First-principles data

At the HSE level, SrSi (Pnma) shows a calculated band gap of 0.0 eV. At the HSE level, the yttrium titanium nitride YTi2N3 (P-3m1) (with the lattice vectors of YZr2N3) shows a calculated band gap of 0.0 eV. At the HSE level, Ti6Ru2CoNiCu2 (I4mm) shows a calculated band gap of 0.0 eV. According to r²SCAN, the Ti-Zr-Ni compound Ti2ZrNi (P4/mmm) has a calculated band gap of 0.0 eV. At the optB88-vdW level, the calcium gold manganese silicide CaAuMnSi2 (I-4m2) shows a calculated band gap of 0.0 eV. According to HSE, B2PSb (I-42d) has a calculated band gap of 1.5 eV. According to HISS, the gold gallium selenide AuGaSe2 (P-4m2) has a calculated band gap of 0.4 eV. At the DD-r2SCANH level, Ba2HfS2Se2 (I4/mmm) ((001) plane strained biaxially by -1.2%) shows a calculated band gap of 1.7 eV. According to GGA-PBEsol, the calcium sulfide CaS2 (I4/mcm) (with the lattice vectors of BaS2) has a calculated band gap of 1.0 eV. At the HSE level, Mg2Au4SeS7 (P1) shows a calculated band gap of 1.3 eV. At the HSE12+SOC level, the titanium niobium nitride TiNb2N3 (P6_3mc) shows a calculated band gap of 0.0 eV. According to evGW@r2SCAN, 2H-WSe2 (P6_3/mmc) has a calculated band gap of 1.4 eV. Measurements on it find a band gap of 1.2 eV (n-type). According to HSE06+D3(BJ), SiGeBi2Se6 (P31m) has a calculated band gap of 0.9 eV. According to HSE, P2O2S (P-3m1) has a calculated band gap of 0.0 eV. According to r2SCAN+rVV10, the nickel tungsten boride NiWB2 (Pm) has a calculated band gap of 0.0 eV. According to HSE, Ca3SeC3 (P-6m2) ((0001)-plane biaxial strain: +2%, cell clamped out of plane) has a calculated band gap of 2.0 eV.